Relaxed structures from a DFT study of Mn on Ge's site in Ge4Se3S (P-1)

They can include metastable forms and reference structures, such as a clean host or a free molecule. Learned potentials proposed many of the starting structures, and made any amorphous part.

A periodic cell (Ge31MnS8Se24, charge -1, atomic moments summing to 4 μB), relaxed in r2SCAN+rVV10 with forces of up to 0.10 eV/Å left:
64
Lattice="-11.7588 0.0165 -0.0215 3.5389 -2.9523 -10.8487 -3.7098 -11.5476 0.0072" pbc="T T T"
Ge -5.859 -13.443 -9.554
Ge -6.957 -7.686 -9.556
Ge -11.782 -13.242 -9.463
Ge -4.497 -4.838 -9.474
Ge -9.469 -10.578 -9.367
Ge -3.401 -10.624 -9.352
Ge -1.006 -7.692 -9.437
Ge 1.399 -4.751 -9.419
Se -8.363 -13.848 -9.285
Se -5.972 -10.919 -9.282
Se -7.013 -5.149 -9.255
Se -2.495 -13.77 -9.17
Se -3.523 -8.07 -9.232
Se -9.452 -8.034 -9.195
Se -1.123 -5.113 -9.248
Se -0.122 -10.862 -8.688
S -8.807 -10.961 -7.058
Se -6.498 -8.042 -7.063
S -4.044 -5.172 -7.101
S -9.894 -5.09 -7.073
Se -1.784 -2.245 -7.05
S -3.199 -10.93 -6.966
Se -7.569 -2.261 -7.025
Se -0.625 -7.819 -6.928
Ge -8.753 -13.377 -6.775
Ge -6.417 -10.599 -6.771
Ge -3.993 -7.585 -6.765
Ge -3.002 -13.295 -6.666
Ge -9.893 -7.491 -6.697
Ge -7.506 -4.776 -6.737
Ge -1.658 -4.783 -6.746
Mn -1.008 -10.231 -6.085
Ge -12.544 -12.53 -4.342
Ge -10.369 -9.909 -4.323
Ge -7.911 -6.992 -4.178
Ge -2.052 -6.839 -4.173
Ge -11.273 -3.928 -4.19
Ge -4.503 -9.706 -4.146
Ge -5.44 -3.971 -4.148
Ge -3.112 -1.163 -4.145
Se -10.086 -12.355 -3.85
S -7.816 -9.378 -3.863
S -2.075 -9.279 -3.889
Se -11.281 -6.476 -3.866
S -8.914 -3.596 -3.88
Se -4.315 -12.25 -3.841
Se -5.388 -6.511 -3.848
S -3.052 -3.579 -3.798
Se -10.797 -9.401 -1.807
Se -9.408 -0.63 -1.826
Se -8.358 -6.489 -1.671
Se -11.824 -3.57 -1.678
Se -5.959 -3.628 -1.657
Se -4.878 -9.361 -1.623
Se -2.475 -6.447 -1.639
Se -3.537 -0.674 -1.647
Ge -13.29 -9.679 -1.494
Ge -7.432 -9.664 -1.507
Ge -8.509 -3.935 -1.537
Ge -10.85 -6.883 -1.38
Ge -2.588 -3.905 -1.427
Ge -0.124 -1.054 -1.362
Ge -4.978 -6.827 -1.346
Ge -6.023 -1.099 -1.32

A periodic cell (Ge31MnS8Se24, charge +5), relaxed in r2SCAN+rVV10:
64
Lattice="-11.7588 0.0165 -0.0215 3.5389 -2.9523 -10.8487 -3.7098 -11.5476 0.0072" pbc="T T T"
Ge -3.932 -10.344 -10
Se -0.095 -11.09 -9.565
Ge -11.794 -13.674 -9.527
Ge -5.963 -13.227 -9.537
Ge -6.932 -7.658 -9.549
Ge 1.388 -5.049 -9.456
Ge -9.212 -10.613 -9.357
Ge -1.116 -7.883 -9.382
Ge -4.473 -4.691 -9.414
Se -2.497 -14.007 -9.296
Se -9.418 -8.099 -9.338
Se -7.019 -5.063 -9.253
Se -8.416 -13.698 -9.129
Se -3.595 -8.005 -9.118
Se -1.085 -5.373 -9.093
Se -6.158 -10.779 -8.966
Mn -11.916 -11.079 -7.382
Se -0.448 -8.689 -7.072
S -9.928 -5.358 -7.113
S -9.595 -10.864 -7.011
Se -6.557 -7.705 -6.961
S -3.997 -5.015 -7.027
Se -1.607 -2.17 -7.035
Se -7.759 -2.021 -7.023
Ge 0.861 -2.075 -6.86
Ge -9.821 -7.807 -6.824
Ge -7.596 -4.957 -6.773
S -2.133 -11.364 -6.696
Ge -8.947 -13.2 -6.636
Ge -4.013 -7.379 -6.588
Ge -1.647 -4.705 -6.643
Ge -6.534 -10.017 -5.825
Ge -2.026 -6.858 -4.211
Ge -11.193 -3.938 -4.244
Ge -4.344 -9.778 -4.114
Ge -10.365 -9.674 -4.106
Ge -7.945 -6.783 -4.127
Ge -5.497 -3.807 -4.112
Ge -3.128 -1.131 -4.146
Ge -8.952 -1.152 -4.049
Se -4.285 -12.26 -3.867
S -2.026 -9.281 -3.895
S -7.891 -9.238 -3.859
Se -11.262 -6.465 -3.878
Se -5.438 -6.381 -3.91
Se -10.168 -12.208 -3.762
S -8.849 -3.576 -3.766
S -3.086 -3.497 -3.835
Se -11.844 -3.508 -1.787
Se -4.929 -9.31 -1.746
Se -2.505 -6.381 -1.744
Se -10.822 -9.286 -1.627
Se -8.418 -6.412 -1.564
Se -5.939 -3.553 -1.589
Se -3.529 -0.653 -1.647
Se -9.423 -0.61 -1.606
Ge -7.392 -9.7 -1.46
Ge -13.351 -9.618 -1.506
Ge -2.607 -3.849 -1.476
Ge -4.999 -6.741 -1.45
Ge -8.474 -3.824 -1.357
Ge -0.148 -1.017 -1.367
Ge -10.963 -6.764 -1.346
Ge -6.02 -1.024 -1.254

A periodic cell (Ge31MnS8Se24, charge +5, atomic moments summing to 3.8 μB), relaxed in r2SCAN+rVV10 with forces of up to 0.15 eV/Å left:
64
Lattice="-11.7588 0.0165 -0.0215 3.5389 -2.9523 -10.8487 -3.7098 -11.5476 0.0072" pbc="T T T"
Ge -5.938 -13.405 -9.556
Ge -9.235 -10.58 -9.461
Ge -6.966 -7.603 -9.546
Ge -4.571 -4.755 -9.46
Ge -11.748 -13.495 -9.447
Se 0.005 -11.001 -9.405
Ge -3.439 -10.651 -9.369
Ge -1.011 -7.793 -9.407
Ge 1.376 -4.891 -9.405
Se -2.479 -13.901 -9.254
Se -9.446 -8.057 -9.278
Se -8.426 -13.772 -9.201
Se -1.119 -5.268 -9.185
Se -7.081 -5.063 -9.171
Se -5.961 -10.907 -9.147
Se -3.506 -8.121 -9.149
S -8.912 -10.874 -7.064
S -9.961 -5.198 -7.065
S -4.063 -5.175 -7.1
Se -1.758 -2.321 -7.083
S -2.989 -11.12 -7.044
Mn -12.328 -10.843 -6.989
Se -0.52 -8.26 -6.955
Se -6.517 -7.952 -7.04
Se -7.663 -1.986 -6.958
Ge -8.815 -13.267 -6.703
Ge -6.52 -10.477 -6.662
Ge -9.832 -7.647 -6.743
Ge -4.017 -7.565 -6.696
Ge -1.707 -4.83 -6.73
Ge -7.642 -4.742 -6.656
Ge 0.737 -1.935 -6.745
Ge -4.309 -9.749 -4.285
Ge -1.964 -6.958 -4.279
Ge 0.449 -3.922 -4.161
Ge -3.132 -1.135 -4.17
Ge -10.246 -9.618 -4.055
Ge -7.939 -6.836 -4.092
Ge -5.465 -3.874 -4.124
Ge -12.732 -12.615 -4.037
Se -4.316 -12.28 -3.891
S -1.929 -9.37 -3.886
Se -11.234 -6.466 -3.881
S -7.882 -9.241 -3.759
Se -5.438 -6.41 -3.838
S -8.935 -3.478 -3.791
S -3.091 -3.523 -3.811
Se -10.213 -12.163 -3.738
Se -4.871 -9.328 -1.779
Se -2.455 -6.438 -1.76
Se -11.862 -3.534 -1.673
Se -3.548 -0.623 -1.673
Se -10.83 -9.27 -1.595
Se -8.369 -6.378 -1.608
Se -5.988 -3.542 -1.626
Se -9.485 -0.598 -1.581
Ge -13.366 -9.592 -1.522
Ge -7.361 -9.647 -1.394
Ge -10.877 -6.743 -1.376
Ge -8.504 -3.852 -1.41
Ge -2.609 -3.923 -1.43
Ge -0.233 -1.023 -1.384
Ge -4.932 -6.816 -1.343
Ge -6.016 -1.032 -1.265

A periodic cell (Ge31MnS8Se24, atomic moments summing to 4.5 μB), relaxed in r2SCAN+rVV10 with forces of up to 0.11 eV/Å left:
64
Lattice="-11.7588 0.0165 -0.0215 3.5389 -2.9523 -10.8487 -3.7098 -11.5476 0.0072" pbc="T T T"
Ge -5.899 -13.445 -9.56
Ge -11.802 -13.259 -9.475
Ge -6.976 -7.686 -9.544
Ge -1.048 -7.686 -9.478
Ge -4.512 -4.823 -9.463
Ge -9.479 -10.571 -9.364
Ge -3.47 -10.598 -9.404
Ge 1.372 -4.764 -9.428
Se -8.39 -13.837 -9.268
Se -6.019 -10.915 -9.272
Se -3.567 -8.049 -9.252
Se -2.518 -13.777 -9.203
Se -9.479 -8.027 -9.222
Se -7.031 -5.151 -9.25
Se -1.151 -5.125 -9.244
Se -0.154 -10.868 -8.73
S -8.852 -10.952 -7.054
S -4.068 -5.173 -7.092
S -9.922 -5.104 -7.081
Se -1.794 -2.226 -7.054
S -3.258 -10.946 -7.007
Se -6.516 -8.026 -7.049
Se -0.634 -7.814 -6.955
Se -7.594 -2.256 -7.04
Ge -8.788 -13.366 -6.762
Ge -6.463 -10.581 -6.769
Ge -4.01 -7.586 -6.771
Ge -7.528 -4.772 -6.756
Ge -1.688 -4.764 -6.757
Ge -3.017 -13.327 -6.705
Ge -9.882 -7.504 -6.725
Mn -1.084 -10.223 -6.325
Ge -1.989 -6.92 -4.254
Ge -4.389 -9.802 -4.222
Ge -10.208 -9.744 -4.159
Ge -7.92 -6.92 -4.171
Ge -5.449 -3.962 -4.15
Ge 0.443 -3.955 -4.168
Ge -3.128 -1.19 -4.162
Ge -8.95 -1.138 -4.189
S -1.936 -9.403 -3.977
Se -11.258 -6.481 -3.861
Se -5.407 -6.504 -3.856
S -8.923 -3.524 -3.855
Se -10.156 -12.284 -3.827
Se -4.318 -12.318 -3.837
S -7.855 -9.344 -3.827
S -3.061 -3.599 -3.812
Se -10.757 -9.351 -1.689
Se -4.843 -9.378 -1.698
Se -2.459 -6.52 -1.695
Se -8.36 -6.431 -1.662
Se -11.844 -3.587 -1.683
Se -5.965 -3.599 -1.654
Se -9.422 -0.689 -1.708
Se -3.531 -0.688 -1.655
Ge -13.267 -9.708 -1.532
Ge -8.488 -3.899 -1.456
Ge -7.367 -9.706 -1.443
Ge -4.955 -6.857 -1.369
Ge -2.598 -3.984 -1.44
Ge -10.856 -6.815 -1.344
Ge -6.025 -1.072 -1.319
Ge -0.168 -1.077 -1.328

A periodic cell (Ge31MnS8Se24, charge +2, atomic moments summing to 1.3 μB), relaxed in r2SCAN+rVV10 with forces of up to 0.12 eV/Å left:
64
Lattice="-11.7588 0.0165 -0.0215 3.5389 -2.9523 -10.8487 -3.7098 -11.5476 0.0072" pbc="T T T"
Ge -11.749 -13.463 -9.564
Ge -9.202 -10.555 -9.578
Ge -6.988 -7.543 -9.636
Ge -1.071 -7.771 -9.452
Ge -5.919 -13.383 -9.45
Se 0.033 -10.921 -9.423
Ge 1.367 -4.902 -9.427
Ge -4.538 -4.711 -9.413
Ge -3.414 -10.623 -9.344
Se -9.454 -8.04 -9.321
Se -2.486 -13.899 -9.224
Se -8.424 -13.729 -9.163
Se -3.566 -8.089 -9.17
Se -7.076 -5.011 -9.213
Se -5.949 -10.847 -9.127
Se -1.137 -5.235 -9.148
Mn -12.255 -10.887 -7.148
S -8.923 -10.807 -7.137
Se -6.575 -7.835 -7.084
S -9.932 -5.321 -7.064
S -4.066 -5.109 -7.057
Se -11.452 -13.289 -7.006
S -2.802 -11.079 -7.014
Se -0.579 -8.434 -7.004
Se -1.729 -2.233 -6.984
Ge -9.887 -7.776 -6.786
Ge -8.91 -13.179 -6.672
Ge -6.564 -10.398 -6.657
Ge -4.031 -7.502 -6.7
Ge -7.615 -5.064 -6.7
Ge -1.696 -4.766 -6.694
Ge 0.813 -1.914 -6.735
Ge -2.009 -6.957 -4.164
Ge -11.31 -3.94 -4.162
Ge -10.259 -9.68 -4.124
Ge -4.333 -9.728 -4.15
Ge -7.915 -6.885 -4.149
Ge -5.468 -3.899 -4.134
Ge -9.018 -1.1 -4.104
Ge -3.131 -1.13 -4.134
Se -11.254 -6.495 -3.878
Se -5.406 -6.458 -3.877
Se -4.321 -12.264 -3.848
Se -10.187 -12.237 -3.805
S -1.953 -9.357 -3.797
S -7.87 -9.292 -3.81
S -8.929 -3.517 -3.834
S -3.077 -3.533 -3.812
Se -4.891 -9.345 -1.662
Se -2.47 -6.451 -1.671
Se -8.361 -6.417 -1.662
Se -11.85 -3.561 -1.674
Se -10.773 -9.322 -1.642
Se -5.974 -3.551 -1.612
Se -9.453 -0.66 -1.618
Se -3.56 -0.651 -1.624
Ge -8.491 -3.885 -1.465
Ge -13.299 -9.667 -1.449
Ge -7.401 -9.667 -1.431
Ge -10.851 -6.799 -1.386
Ge -4.98 -6.809 -1.379
Ge -2.622 -3.916 -1.44
Ge -6.044 -1.034 -1.318
Ge -0.2 -1.037 -1.341

A periodic cell (Ge31MnS8Se24, charge +2, atomic moments summing to 4.5 μB), relaxed in r2SCAN+rVV10 with forces of up to 0.13 eV/Å left:
64
Lattice="-11.7588 0.0165 -0.0215 3.5389 -2.9523 -10.8487 -3.7098 -11.5476 0.0072" pbc="T T T"
Ge -11.782 -13.465 -9.584
Ge -5.928 -13.422 -9.535
Ge -9.28 -10.551 -9.494
Ge -6.973 -7.573 -9.522
Se -0.031 -10.959 -9.406
Ge -3.451 -10.637 -9.379
Ge -1.012 -7.751 -9.409
Ge 1.352 -4.854 -9.388
Ge -4.586 -4.77 -9.423
Se -2.518 -13.869 -9.27
Se -8.431 -13.776 -9.203
Se -5.985 -10.891 -9.205
Se -3.513 -8.099 -9.218
Se -9.457 -8.012 -9.214
Se -1.143 -5.225 -9.218
Se -7.1 -5.048 -9.103
S -8.931 -10.852 -7.086
S -4.069 -5.16 -7.067
S -3.018 -11.042 -7.017
Se -6.528 -7.959 -7.022
S -10.001 -5.139 -7.035
Se -1.771 -2.287 -7.046
Se -7.702 -1.981 -7.048
Mn -0.61 -10.765 -6.944
Se -0.561 -8.162 -6.926
Ge -8.866 -13.241 -6.728
Ge -6.517 -10.489 -6.726
Ge -9.868 -7.592 -6.697
Ge -4.01 -7.568 -6.748
Ge -1.698 -4.814 -6.723
Ge 0.731 -1.873 -6.749
Ge -7.678 -4.645 -6.604
Ge -4.298 -9.757 -4.235
Ge -1.953 -6.989 -4.237
Ge -5.446 -3.905 -4.153
Ge -3.102 -1.145 -4.188
Ge -10.25 -9.648 -4.054
Ge -7.915 -6.875 -4.105
Ge 0.426 -3.951 -4.123
Ge -9.026 -1.1 -4.061
Se -5.387 -6.452 -3.91
Se -4.285 -12.29 -3.844
Se -10.208 -12.213 -3.818
S -1.918 -9.4 -3.799
S -7.868 -9.29 -3.822
Se -11.226 -6.487 -3.811
S -3.054 -3.551 -3.838
S -8.953 -3.513 -3.807
Se -4.867 -9.339 -1.738
Se -2.455 -6.435 -1.724
Se -3.533 -0.654 -1.688
Se -10.753 -9.345 -1.573
Se -8.315 -6.422 -1.602
Se -11.855 -3.572 -1.622
Se -5.932 -3.566 -1.649
Se -9.447 -0.676 -1.582
Ge -7.37 -9.66 -1.451
Ge -2.617 -3.923 -1.468
Ge -13.292 -9.675 -1.438
Ge -4.947 -6.807 -1.42
Ge -8.452 -3.88 -1.413
Ge -10.819 -6.811 -1.296
Ge -0.198 -1.068 -1.349
Ge -6.019 -1.034 -1.323

A periodic cell (Ge31MnS8Se24, charge +3), relaxed in r2SCAN+rVV10 with forces of up to 0.18 eV/Å left:
64
Lattice="-11.7588 0.0165 -0.0215 3.5389 -2.9523 -10.8487 -3.7098 -11.5476 0.0072" pbc="T T T"
Ge -11.751 -13.418 -9.506
Ge -5.893 -13.43 -9.5
Ge -9.344 -10.572 -9.466
Ge -3.456 -10.565 -9.468
Ge -6.923 -7.694 -9.514
Ge -1.066 -7.663 -9.537
Ge 1.347 -4.724 -9.474
Se -0.105 -10.908 -9.26
Se -3.566 -8.014 -9.272
Ge -4.428 -4.827 -9.302
Se -2.515 -13.78 -9.235
Se -5.971 -10.917 -9.224
Se -9.44 -8.041 -9.248
Se -6.976 -5.17 -9.167
Se -1.133 -5.127 -9.249
Se -8.353 -13.812 -9.103
S -9.93 -5.106 -7.169
S -8.883 -10.877 -7.092
S -2.985 -10.922 -7.098
Se -6.505 -8.017 -7.022
Se -0.648 -8.016 -7.019
S -4.014 -5.187 -6.968
Se -1.701 -2.257 -6.982
Se -7.643 -2.193 -7.005
Ge -2.883 -13.334 -6.752
Ge -12.343 -10.545 -6.795
Ge -9.886 -7.533 -6.769
Ge -8.86 -13.251 -6.679
Ge -6.478 -10.54 -6.731
Ge -3.966 -7.646 -6.746
Ge -1.612 -4.816 -6.711
Ge -7.571 -4.721 -6.726
Ge -2.939 -1.403 -4.446
Ge -1.857 -7.032 -4.255
Ge -5.404 -4.069 -4.307
Ge -7.933 -6.889 -4.246
Ge -4.283 -9.883 -4.128
Ge -10.384 -9.503 -4.124
Ge 0.298 -3.764 -4.088
Se -10.793 -12.029 -3.882
Se -5.416 -6.558 -3.861
Se -11.231 -6.341 -3.87
S -7.975 -9.282 -3.829
S -3.013 -3.73 -3.837
S -9.201 -2.916 -3.846
S -1.86 -9.868 -3.709
Se -4.015 -12.356 -3.609
Mn -13.15 -12.222 -3.52
Se -3.674 -0.698 -1.903
Se -6.05 -3.468 -1.779
Se -4.914 -9.449 -1.687
Se -2.443 -6.653 -1.742
Se -8.399 -6.208 -1.738
Ge -8.513 -3.713 -1.679
Se -10.753 -9.202 -1.587
Se -11.895 -3.644 -1.564
Ge -6.111 -0.993 -1.604
Ge -7.443 -9.73 -1.505
Ge -13.191 -9.627 -1.351
Ge -4.972 -6.932 -1.362
Ge -2.653 -4.102 -1.42
Ge -10.87 -6.642 -1.336
Se -9.353 -0.779 -1.312
Ge -0.182 -1.227 -0.999

A periodic cell (Ge31MnS8Se24, charge +3, atomic moments summing to 3.8 μB), relaxed in r2SCAN+rVV10 with forces of up to 0.14 eV/Å left:
64
Lattice="-11.7588 0.0165 -0.0215 3.5389 -2.9523 -10.8487 -3.7098 -11.5476 0.0072" pbc="T T T"
Ge -5.944 -13.402 -9.583
Ge -3.504 -10.525 -9.505
Ge -1.119 -7.671 -9.532
Ge -7.013 -7.62 -9.539
Ge -11.781 -13.408 -9.414
Ge -9.347 -10.572 -9.406
Ge -4.569 -4.769 -9.445
Ge 1.358 -4.812 -9.396
Se -3.624 -7.999 -9.265
Se -8.436 -13.777 -9.219
Se -2.491 -13.827 -9.158
Se -6.02 -10.885 -9.243
Se -9.498 -8.031 -9.218
Se -1.158 -5.155 -9.224
Se -7.087 -5.088 -9.209
Se -0.098 -10.915 -9.12
S -3.092 -10.88 -7.108
S -9.993 -5.164 -7.051
S -4.097 -5.131 -7.066
S -8.884 -10.897 -7.035
Se -6.563 -7.968 -7.021
Se -0.701 -8.015 -7.002
Se -1.753 -2.215 -7.044
Se -7.634 -2.214 -6.886
Ge -4.044 -7.539 -6.756
Ge -8.79 -13.297 -6.683
Ge -3.006 -13.265 -6.696
Ge -6.496 -10.509 -6.74
Ge -0.742 -10.518 -6.652
Ge -9.929 -7.583 -6.695
Ge -7.617 -4.801 -6.667
Ge -1.706 -4.764 -6.729
Mn -8.687 -1.397 -4.487
Ge -11.295 -3.992 -4.18
Ge -10.148 -9.73 -4.145
Ge -4.398 -9.692 -4.081
Ge -7.889 -6.919 -4.094
Ge -2.073 -6.892 -4.113
Ge -5.419 -3.938 -4.111
Ge -3.14 -1.105 -4.06
Se -10.015 -12.241 -3.866
Se -4.305 -12.247 -3.904
Se -11.311 -6.522 -3.869
S -8.932 -3.737 -3.874
S -7.784 -9.324 -3.772
S -2.011 -9.294 -3.824
Se -5.37 -6.483 -3.831
S -3.047 -3.525 -3.804
Se -9.398 -0.665 -2.021
Se -11.822 -3.566 -1.671
Se -10.766 -9.361 -1.649
Se -4.838 -9.354 -1.553
Se -8.348 -6.483 -1.587
Se -2.455 -6.452 -1.598
Se -5.963 -3.582 -1.622
Ge -13.26 -9.755 -1.519
Ge -8.501 -3.936 -1.49
Ge -0.069 -1.052 -1.451
Se -3.469 -0.7 -1.542
Ge -7.35 -9.705 -1.391
Ge -10.855 -6.841 -1.364
Ge -2.578 -3.899 -1.431
Ge -6.007 -1.06 -1.358
Ge -4.947 -6.818 -1.32

A periodic cell (Ge31MnS8Se24, charge +1, atomic moments summing to 3.8 μB), relaxed in r2SCAN+rVV10 with forces of up to 0.13 eV/Å left:
64
Lattice="-11.7588 0.0165 -0.0215 3.5389 -2.9523 -10.8487 -3.7098 -11.5476 0.0072" pbc="T T T"
Ge -11.796 -13.387 -9.485
Ge -5.904 -13.41 -9.502
Ge -3.498 -10.539 -9.465
Ge -1.093 -7.669 -9.506
Ge -6.965 -7.626 -9.526
Ge -9.344 -10.567 -9.43
Ge -4.516 -4.78 -9.402
Ge 1.362 -4.808 -9.418
Se -8.401 -13.797 -9.193
Se -2.512 -13.808 -9.17
Se -6.015 -10.888 -9.211
Se -9.464 -8.026 -9.239
Se -3.601 -8.009 -9.217
Se -7.039 -5.095 -9.22
Se -1.156 -5.139 -9.208
Se -0.117 -10.888 -9.144
S -8.89 -10.884 -7.06
S -3.071 -10.878 -7.079
S -9.952 -5.161 -7.069
Se -6.561 -7.96 -7.016
Se -0.684 -8.025 -6.985
S -4.063 -5.124 -7.037
Se -1.743 -2.207 -6.984
Se -7.628 -2.219 -6.923
Ge -8.796 -13.286 -6.67
Ge -2.975 -13.272 -6.713
Ge -6.501 -10.5 -6.709
Ge -0.701 -10.535 -6.677
Ge -9.905 -7.582 -6.726
Ge -4.03 -7.542 -6.713
Ge -7.579 -4.801 -6.695
Ge -1.667 -4.765 -6.711
Mn -8.64 -1.476 -4.503
Ge -10.179 -9.723 -4.162
Ge -11.322 -4.003 -4.187
Ge -4.425 -9.683 -4.086
Ge -7.917 -6.901 -4.103
Ge -2.08 -6.89 -4.108
Ge -5.441 -3.939 -4.11
Ge -3.147 -1.11 -4.07
Se -10.016 -12.237 -3.893
Se -4.324 -12.237 -3.88
S -8.944 -3.771 -3.883
S -7.822 -9.314 -3.778
S -2.032 -9.294 -3.824
Se -11.315 -6.519 -3.849
Se -5.396 -6.481 -3.818
S -3.067 -3.54 -3.781
Se -9.379 -0.697 -2.109
Se -10.781 -9.365 -1.668
Se -11.826 -3.57 -1.686
Se -4.887 -9.338 -1.579
Se -8.368 -6.481 -1.593
Se -2.49 -6.446 -1.609
Se -5.985 -3.563 -1.629
Se -3.501 -0.681 -1.562
Ge -13.269 -9.79 -1.539
Ge -8.519 -3.928 -1.493
Ge -7.406 -9.689 -1.398
Ge -2.594 -3.894 -1.41
Ge -0.04 -1.062 -1.448
Ge -6.042 -1.036 -1.378
Ge -10.876 -6.841 -1.345
Ge -4.994 -6.802 -1.307

A periodic cell (Ge31MnS8Se24, charge -1, atomic moments summing to 4 μB), relaxed in r2SCAN+rVV10 with forces of up to 0.10 eV/Å left:
64
Lattice="-11.7588 0.0165 -0.0215 3.5389 -2.9523 -10.8487 -3.7098 -11.5476 0.0072" pbc="T T T"
Ge -5.847 -13.459 -9.471
Ge -11.771 -13.406 -9.506
Ge -6.967 -7.677 -9.542
Ge -1.055 -7.642 -9.452
Ge -9.381 -10.583 -9.405
Ge -3.466 -10.544 -9.434
Ge -4.518 -4.808 -9.442
Ge 1.353 -4.735 -9.386
Se -8.381 -13.819 -9.263
Se -7.043 -5.148 -9.253
Se -5.981 -10.912 -9.237
Se -9.466 -8.04 -9.215
Se -3.575 -8.002 -9.226
Se -1.165 -5.097 -9.202
Se -2.469 -13.762 -9.034
Se -0.124 -10.938 -9.01
S -8.841 -10.946 -7.062
S -9.932 -5.147 -7.057
S -4.078 -5.138 -7.068
S -3.114 -10.816 -7.025
Se -6.541 -8.004 -7.036
Se -0.681 -7.969 -6.959
Se -7.522 -2.299 -7
Se -1.798 -2.193 -6.978
Ge -6.464 -10.547 -6.742
Ge -9.938 -7.562 -6.706
Ge -4.023 -7.549 -6.732
Ge -7.533 -4.832 -6.731
Ge -1.692 -4.716 -6.701
Ge -4.968 -1.824 -6.746
Ge -2.859 -13.14 -6.497
Ge -0.79 -10.644 -6.497
Mn -8.733 -1.392 -4.675
Ge -10.171 -9.751 -4.176
Ge -11.302 -4.007 -4.216
Ge -6.879 -12.642 -4.108
Ge -4.428 -9.678 -4.092
Ge -7.927 -6.906 -4.126
Ge -2.08 -6.907 -4.139
Ge -5.466 -3.921 -4.116
Se -10.052 -12.246 -3.92
Se -11.322 -6.534 -3.854
S -8.946 -3.732 -3.93
Se -4.346 -12.221 -3.841
S -7.805 -9.309 -3.782
S -2.035 -9.299 -3.814
Se -5.413 -6.465 -3.815
S -3.094 -3.526 -3.773
Se -9.407 -0.695 -2.087
Se -10.762 -9.378 -1.69
Se -11.843 -3.571 -1.713
Se -6.022 -3.548 -1.653
Se -4.891 -9.325 -1.58
Se -8.379 -6.466 -1.624
Se -2.496 -6.424 -1.619
Se -3.539 -0.662 -1.598
Ge -13.267 -9.806 -1.502
Ge -8.56 -3.899 -1.55
Ge -7.419 -9.682 -1.401
Ge -10.878 -6.858 -1.351
Ge -2.602 -3.88 -1.412
Ge -0.045 -1.059 -1.393
Ge -6.095 -1.002 -1.416
Ge -4.988 -6.79 -1.311

A periodic cell (Ge31MnS8Se24, atomic moments summing to 4.6 μB), relaxed in r2SCAN+rVV10 with forces of up to 0.10 eV/Å left:
64
Lattice="-11.7588 0.0165 -0.0215 3.5389 -2.9523 -10.8487 -3.7098 -11.5476 0.0072" pbc="T T T"
Ge -11.766 -13.402 -9.485
Ge -5.882 -13.41 -9.513
Ge -3.488 -10.536 -9.484
Ge -1.087 -7.672 -9.51
Ge -6.961 -7.63 -9.544
Ge -9.339 -10.563 -9.436
Ge -4.514 -4.78 -9.433
Ge 1.367 -4.81 -9.419
Se -8.377 -13.796 -9.185
Se -2.489 -13.814 -9.154
Se -6 -10.887 -9.217
Se -9.46 -8.025 -9.225
Se -3.592 -8.012 -9.219
Se -7.04 -5.098 -9.232
Se -1.15 -5.146 -9.199
Se -0.106 -10.901 -9.133
S -8.872 -10.884 -7.063
S -3.062 -10.869 -7.096
S -9.947 -5.16 -7.069
S -4.053 -5.121 -7.058
Se -6.545 -7.968 -7.03
Se -0.674 -8.026 -6.984
Se -1.711 -2.211 -6.989
Se -7.612 -2.227 -6.948
Ge -8.79 -13.283 -6.663
Ge -2.955 -13.258 -6.703
Ge -6.486 -10.504 -6.71
Ge -0.696 -10.531 -6.675
Ge -9.891 -7.575 -6.712
Ge -4.025 -7.536 -6.712
Ge -7.565 -4.799 -6.713
Ge -1.663 -4.767 -6.701
Mn -8.761 -1.402 -4.491
Ge -10.195 -9.733 -4.153
Ge -11.328 -4.012 -4.168
Ge -4.405 -9.698 -4.088
Ge -7.926 -6.914 -4.111
Ge -2.078 -6.918 -4.109
Ge -5.451 -3.93 -4.118
Ge -3.135 -1.111 -4.114
Se -10.062 -12.236 -3.912
S -8.96 -3.752 -3.892
Se -4.314 -12.243 -3.834
S -7.825 -9.321 -3.786
S -2.021 -9.312 -3.789
Se -11.319 -6.533 -3.839
Se -5.406 -6.475 -3.831
S -3.075 -3.543 -3.783
Se -9.409 -0.691 -1.991
Se -10.763 -9.38 -1.664
Se -11.845 -3.577 -1.68
Se -4.893 -9.329 -1.593
Se -8.37 -6.485 -1.611
Se -2.498 -6.434 -1.617
Se -6.003 -3.559 -1.65
Se -3.525 -0.671 -1.608
Ge -13.269 -9.783 -1.472
Ge -8.538 -3.925 -1.508
Ge -7.412 -9.686 -1.409
Ge -2.608 -3.891 -1.418
Ge -0.07 -1.062 -1.373
Ge -6.063 -1.019 -1.403
Ge -10.873 -6.859 -1.335
Ge -4.997 -6.796 -1.326
